low quartz (SiO2), Cu interstitial, 0 charge state, S = 1/2, symmetry close to C2 by PBEsol on HSE06 geometries (remark: this charge is never the stable one) => integrated spin density summed over all Cu sites 0.36 electrons, integrated spin density summed over all O sites 0.48 electrons, integrated spin density summed over all Si sites 0.17 electrons
monoclinic ZrO2, Cu on the Zr site, +2 charge state, S = 3/2, symmetry close to C1 by r2SCAN on HSE06 geometries (remark: a lower, rearranged state exists; the ground state is unsure) => integrated spin density summed over all Cu sites 0.04 electrons, integrated spin density summed over all O sites 3.08 electrons, integrated spin density summed over all Zr sites -0.12 electrons
wurtzite ZnO (P63mc), Cu on Zn's site next to a vacancy of O, charge +2, spin 1/2, about Cs symmetry by HSE06 => integrated spin density summed over all Cu sites 0.73 electrons, integrated spin density summed over all O sites 0.26 electrons, integrated spin density summed over all Zn sites 0.01 electrons
wurtzite GaN (No. 186), Cu on the Ga site, q = -1, S = 1/2, approximate Cs symmetry by HSE06 => integrated spin density summed over all Cu sites 0.73 electrons, integrated spin density summed over all Ga sites 0.01 electrons, integrated spin density summed over all N sites 0.26 electrons
Si2N2O (Cmc21), Cu on Si's site, charge -2, spin 1/2, about C1 symmetry by PBEsol on HSE06 geometries => integrated spin density summed over all Cu sites 0.58 electrons, integrated spin density summed over all N sites 0.29 electrons, integrated spin density summed over all O sites 0.10 electrons, integrated spin density summed over all Si sites 0.03 electrons
zinc-blende Si0.5Ge0.5, Cu interstitial, atomically ordered alloy, net charge 0, electron spin 1/2, point symmetry close to -43m by r2SCAN on HSE06 geometries (remark: probably depends on the cell's size) => integrated spin density summed over all Cu sites 0.13 electrons, integrated spin density summed over all Ge sites 0.28 electrons, integrated spin density summed over all Si sites 0.59 electrons